Simulation summary

| formula | space group | case | theory | remark | result |
|---|---|---|---|---|---|
| tetragonal PaAl<sub>2</sub>Ge | P4/mmm | - | r2SCAN meta-GGA | - | B<sub>0</sub> 104 GPa |
| rhombohedral MgIn<sub>2</sub>Se<sub>4</sub> | R-3m | - | r2SCAN+rVV10 | - | shear modulus 16 GPa; Young modulus 41 GPa |
| NiS | Fm-3m | (111) surface, no spin | r2SCAN meta-GGA | - | surface energy γ 0.5 J/m^2 |
| monoclinic Mg<sub>2</sub>Si<sub>5</sub>N<sub>8</sub> | Cc | (111) surface | r2SCAN meta-GGA | may be polar | surface energy γ 2.3 J/m^2 |